{"compound": "gaseous Ru(SiCl3)Cl3", "method": "ωB97M-V//ωB97X-D3(BJ)", "ground-state spin multiplicity": 1}
{"compound": "gaseous Co(N(CH3)2)Cl", "method": "ωB97M-V//ωB97X-D3(BJ)", "ground-state spin multiplicity": 4}